Simulation summary

RhZn6 (Cmmm) / r2SCAN meta-GGA / incompressibility: 111 GPa
Sr2Ga2SiO7 (P21) / r2SCAN meta-GGA / hole effective mass at 7° from the a axis: 5.0 mₑ / m*h,b: 6.2 mₑ / hole effective mass at 7° from the normal to the ab plane: 41 mₑ
Zn2PdMg3 (P4/mmm, No. 123) / r2SCAN meta-GGA (remark: metallic, and in good metals electrons carry most of the heat) / electronic thermal conductivity at 300 K from the Wiedemann–Franz law (PBEsol): 92 W m⁻¹ K⁻¹ / Pugh ratio (K/G): 2.01 / longitudinal wave speed cL: 4.76 km s⁻¹ / speed of sound (transverse waves): 2.60 km s⁻¹ / average speed of sound: 2.90 km s⁻¹ / Debye temperature TD: 338 K / minimal lattice thermal conductivity (k_min): 0.85 W m⁻¹ K⁻¹
PuCsHCl6 (P1, No. 1) / r2SCAN+rVV10 shifted to the HSE06 gap / RI at 589 nm (vibration direction 48° from b): 1.69 / refractive index at 589 nm in a direction 39° from the a axis: 1.78 / refractive index at 589 nm at 33° to the c axis: 1.80
Pd8CuSi2 (Immm) / r2SCAN meta-GGA / per-atom electron population of the occupied Pd(4d) states: 9.3 / centroid of the occupied Pd 4d PDOS (EF = 0): -3.00 eV / per-atom electron population of the occupied Cu(3d) states: 9.8 / centroid of the occupied Cu 3d PDOS (EF = 0): -2.14 eV / per-atom electron population of the occupied Si(3p) states: 2.6 / centroid of the occupied Si 3p PDOS (EF = 0): -4.52 eV
VZn2Rb3F9 (P-3m1, No. 164) / r2SCAN+U / calculated Eg (direct): 2.04 eV
GaAuYLa (F-43m, No. 216) / r2SCAN meta-GGA / unscreened Drude plasma frequency ħω_p: 3.25 eV / lowest plasmon energy: 12.20 eV / solar-weighted absorptance of an optically thick sample: 41 % / daylight transmission at 10 nm thickness: 24 % / interband ε2 averaged over 800–2500 nm: 39
CuPaP2 (I4/mmm, No. 139) / r2SCAN meta-GGA / reflectivity (450 nm): 54 % / reflectivity (550 nm): 54 % / reflectivity (633 nm): 50 % / reflectivity (650 nm): 49 %
NpU3Na4N8 (R-3m, No. 166) / r2SCAN meta-GGA / calculated band gap Eg: 0.33 eV
AuLaSb (P3m1, No. 156) / r2SCAN+rVV10 / mean La Bader volume: 23.0 Å3 / mean Au Bader volume: 28.1 Å3 / mean Sb Bader volume: 29.2 Å3
GaIn3Ba (Cmcm, No. 63) / r2SCAN meta-GGA / per-atom electron population of the occupied Ba(5p) states: 5.9 / centroid of the occupied Ba 5p PDOS (EF = 0): -14.22 eV / per-atom electron population of the occupied In(5s) states: 1.1 / centroid of the occupied In 5s PDOS (EF = 0): -5.68 eV / per-atom electron population of the occupied In(5p) states: 2.2 / centroid of the occupied In 5p PDOS (EF = 0): -3.07 eV
InZn2Mg8 (Immm, No. 71) / r2SCAN meta-GGA / reflectivity (450 nm): 83 % / reflectivity (550 nm): 82 % / reflectivity (633 nm): 81 % / reflectivity (650 nm): 81 %
Y8P3Te3S (R-3m, No. 166) / r2SCAN+rVV10 / interband ε2 averaged over 800–2500 nm: 16
β-BiB3O6 / r2SCAN meta-GGA / elastic constant C11: 181 GPa / elastic constant C12: 48.6 GPa / elastic constant C13: 53.2 GPa / elastic constant C22: 153 GPa / elastic constant C23: 87.3 GPa / elastic constant C33: 152 GPa
RbP7 (Pbcm, No. 57) / r2SCAN+rVV10 / valence-band separation Ev1 − Ev2: 0.19 eV
Bi3S4 (R-3m, No. 166) / r2SCAN+rVV10 / worst-axis resistivity scaling figure of merit ρ0 × λ: 175 ×10⁻¹⁶ Ω m²
Pt3Sb2 (P-3m1) / r2SCAN meta-GGA / perceptual lightness L*: 80 / color coordinate a*: 3 / CIELAB b* (+ yellow, − blue): 4 / C*ab: 5
RhSrKCl6 (P-31c, No. 163) / r2SCAN+rVV10 / E_f: -1.85 eV per atom
LaCaPS (R3m, No. 160) / r2SCAN+rVV10 / calculated band gap Eg: 1.10 eV
CuSiO3·H2O dioptase / r2SCAN+U / Vzz(Cu): -16.4 ×10²¹ V/m² / (Vxx − Vyy)/Vzz at the Cu site: 0.33 / magnitude of e²qQ/h at the Cu site: 87.1 MHz / highest pure quadrupole resonance frequency of copper: 44.3 MHz / Vzz(Si): 2.00 ×10²¹ V/m² / (Vxx − Vyy)/Vzz at the Si site: 0.99
CrBi2K3Se6 (C2/m, No. 12) / r2SCAN+rVV10 / net magnetic moment μ: 0.00 μB per atom
La3PrZr4O14 (R-3m) / r2SCAN meta-GGA / me*: 1.20 mₑ
PtFe2Sr3O9 (P-3m1, No. 164) / r2SCAN+U / reflectance trough wavelength: 480 nm / reflectivity at the dip wavelength: 13 %
TlInSe2O8 (C2/m, No. 12) / HSE06 hybrid DFT / calculated band gap Eg: 4.25 eV
C14H10N2O6V (P-1, No. 2) / r2SCAN+rVV10 / V/N: 10.1 Å³ per atom
Sn4Ni2La3 (C2/m, No. 12) / r2SCAN meta-GGA / worst-axis resistivity scaling figure of merit ρ0 × λ: 44.5 ×10⁻¹⁶ Ω m²
GaFe (R-3m, No. 166) / r2SCAN meta-GGA / incompressibility: 129 GPa
Sc2Rh5AuB2 (P4/mbm) / r2SCAN meta-GGA / density of states at the Fermi energy: 0.46 per eV per atom
Pt5Ru (P4/mmm, No. 123) / r2SCAN meta-GGA / density of states at the Fermi energy: 1.33 per eV per atom
Ni3Rb2S4 (Fmmm, No. 69) / r2SCAN meta-GGA / electron DOS mass mde: 2.8 mₑ / effective conduction band density of states (300 K): 1.2e+20 cm^-3 / CB1–CB2 separation: 0.29 eV / valence-band hole effective mass: 2.7 mₑ / effective hole mass for density of states calculations: 6.3 mₑ / effective density of states in the valence band at 300 K: 3.9e+20 cm^-3
Pd3Cu3S8 (R-3m, No. 166) / HSE06 hybrid DFT / max abs(m) in Cu atomic spheres: 0.52 μ_B
CuNiBaSi (P-3m1, No. 164) / r2SCAN meta-GGA / Vzz(Ba): -20.8 ×10²¹ V/m² / (Vxx − Vyy)/Vzz at the Ba site: 0.00 / magnitude of e²qQ/h at the Ba site: 119 MHz / highest pure quadrupole resonance frequency of barium: 59.3 MHz / Vzz(Ni): 4.27 ×10²¹ V/m² / (Vxx − Vyy)/Vzz at the Ni site: 0.00